compound & space group & system & functional & surface energy per unit area [J/m2] \\
\hline
CsPb2I5 & I4/mcm & (211) surface & r2SCAN+rVV10 & 0.26 \\
intermetallic Mn$_{3}$Fe$_{3}$Ga$_{2}$ & P$\bar{4}$m2 & (113) face & r²SCAN & 1.84 \\